Relaxed structures from a DFT study of the etch step SF4(g) → F (on 1 Ge) + SF3 (on 1 O) (SF4 breaking its S-F bond) on bare rutile GeO2(110)

They can include metastable forms, forms that only their symmetry keeps from distorting, and reference structures, such as a clean host or a free molecule. Many lattices were held, and may come from another functional. Learned potentials proposed many of the starting structures, and made any amorphous part.

A slab (4 F, 48 Ge, 96 O and 1 S atoms), relaxed in r2SCAN+rVV10 with the first 72 atoms held:
149
Lattice="10.6193 0 0 3.3333 10.0826 0 0 0 30" pbc="T T F"
O 6.471 0.84 6
O 8.796 2.521 6
O 11.121 4.201 6
O 2.828 5.881 6
O 5.153 7.562 6
O 7.478 9.242 6
Ge 5.308 0 7.066
Ge 7.633 1.681 7.066
Ge 9.959 3.361 7.066
Ge 12.284 5.041 7.066
Ge 3.99 6.722 7.066
Ge 6.316 8.402 7.066
O 8.778 0.096 7.162
O 4.163 1.584 7.163
O 11.103 1.776 7.162
O 6.489 3.264 7.163
O 2.809 3.457 7.162
O 8.814 4.944 7.163
O 5.135 5.137 7.162
O 11.139 6.625 7.163
O 7.46 6.818 7.162
O 2.846 8.305 7.163
O 9.786 8.498 7.162
O 5.171 9.986 7.163
Ge 10.618 0 7.459
Ge 2.324 1.68 7.459
Ge 4.649 3.361 7.459
Ge 6.975 5.041 7.459
Ge 9.3 6.722 7.459
Ge 11.626 8.402 7.459
O 6.47 0.84 8.44
O 8.796 2.52 8.44
O 11.121 4.2 8.44
O 2.827 5.881 8.44
O 5.153 7.561 8.44
O 7.478 9.242 8.44
O 10.617 0 9.256
O 2.323 1.68 9.256
O 4.649 3.361 9.256
O 6.974 5.041 9.256
O 9.299 6.722 9.256
O 11.625 8.402 9.256
Ge 6.47 0.84 10.282
Ge 8.795 2.52 10.282
Ge 11.121 4.2 10.282
Ge 2.827 5.881 10.282
Ge 5.152 7.561 10.282
Ge 7.478 9.242 10.282
O 8.347 0.692 10.391
O 4.593 0.988 10.39
O 10.672 2.372 10.391
O 6.918 2.668 10.39
O 2.378 4.053 10.391
O 9.244 4.349 10.39
O 4.704 5.733 10.391
O 11.569 6.029 10.39
O 7.029 7.413 10.391
O 3.275 7.71 10.39
O 9.355 9.094 10.391
O 5.601 9.39 10.39
Ge 1.161 0.84 10.512
Ge 3.486 2.52 10.512
Ge 5.811 4.201 10.512
Ge 8.137 5.881 10.512
Ge 10.462 7.562 10.512
Ge 12.788 9.242 10.512
O 10.617 -0.001 11.677
O 2.323 1.68 11.677
O 4.649 3.36 11.677
O 6.974 5.041 11.677
O 9.3 6.721 11.677
O 11.625 8.402 11.677
O 2.824 5.886 12.244
O 5.15 7.565 12.248
O 7.475 9.245 12.244
O 6.49 0.849 12.252
O 8.797 2.518 12.272
O 11.105 4.185 12.254
Ge 5.314 0.007 13.395
Ge 12.275 5.035 13.395
Ge 3.99 6.717 13.414
Ge 6.319 8.4 13.415
O 4.199 1.534 13.525
Ge 7.65 1.699 13.47
O 6.518 3.22 13.549
Ge 9.936 3.35 13.471
O 2.772 3.509 13.526
O 8.846 4.902 13.55
O 5.094 5.192 13.532
O 11.174 6.574 13.524
O 7.421 6.873 13.533
O 2.886 8.256 13.543
O 9.747 8.549 13.526
O 5.205 9.931 13.54
Ge 10.618 0 13.632
O 8.75 0.14 13.559
Ge 2.327 1.682 13.625
O 11.069 1.817 13.557
Ge 4.647 3.362 13.647
Ge 9.298 6.723 13.648
Ge 11.621 8.397 13.617
Ge 6.973 5.042 13.653
O 6.451 0.825 14.656
O 8.794 2.523 14.747
O 11.14 4.214 14.66
O 2.826 5.883 14.667
O 5.152 7.562 14.673
O 7.475 9.244 14.669
O 2.353 1.674 15.472
O 4.628 3.375 15.493
O 6.957 5.065 15.496
O 9.295 6.743 15.497
O 11.619 8.366 15.467
O 3.35 10.063 15.515
Ge 6.464 0.835 16.445
Ge 11.128 4.205 16.451
Ge 2.83 5.884 16.463
Ge 5.155 7.559 16.466
Ge 7.471 9.242 16.466
O 8.29 0.689 16.675
O 10.691 2.424 16.686
Ge 8.79 2.526 16.712
O 6.908 2.595 16.702
O 9.318 4.335 16.709
Ge 12.738 9.223 16.741
Ge 1.192 0.89 16.783
O 4.621 0.931 16.767
O 2.346 4.109 16.769
O 4.661 5.794 16.789
O 11.616 5.989 16.773
O 6.986 7.474 16.786
O 3.309 7.678 16.766
O 9.313 9.142 16.769
O 5.615 9.347 16.778
Ge 3.501 2.531 16.87
Ge 5.825 4.181 16.864
Ge 8.153 5.864 16.864
Ge 10.447 7.554 16.876
O 10.58 0.013 17.925
O 2.325 1.674 17.927
O 4.648 3.37 17.949
O 6.993 5.018 17.933
O 11.644 8.413 17.923
O 9.293 6.727 17.954
F 8.822 2.47 18.5
S 9.687 0.456 19.65
F 10.842 1.458 19.836
F 3.118 9.294 20.246
F 9.074 0.857 21.081
